Simulation summary

Bi2S3O12 (space group No. 15), Zn incorporated on the Bi sublattice (Zn_Bi), 1/4 substitution | GGA-PBEsol | substitution energy E_sub 2.35 eV
Ta3V3Si2Ge (space group No. 174) | LDA | net spin moment 0.12 μB/atom
AlIn4As2Sb3 (space group No. 8) | vdW-DF2 (remark: doubtful: it includes the strain energy of another functional's geometry) | ΔE_mix vs. Cm In5As2Sb3 and Cm Al5As2Sb3 7.189 meV atom⁻¹
BaSrPbS4 (space group No. 11) | SCAN+rVV10 | hole conductivity effective mass (directional harmonic mean) 0.586 mₑ
(001)-oriented AuSn4Sb surface (space group No. 15), film thickness 5.9 Å | r²SCAN | computed bandgap 0.00 eV
Pb5CdS6 (space group P-3m1) | r2SCAN+rVV10+SOC (remark: doubtful: it includes the strain energy of another functional's geometry) | E_f -0.63 eV/atom
Ba2SiSe4 (space group No. 11), Rb incorporated on the Ba sublattice (Rb_Ba) (11-fold site), 12.5% Rb-doped | r²SCAN | computed largest gap near E_F 2.536 eV | computed electronic gap between occupied and empty levels 0.000 eV
(100)-oriented BaNiO2 surface (space group No. 63), film thickness 5.6 Å | HSE | VBM depth below vacuum 3.77 eV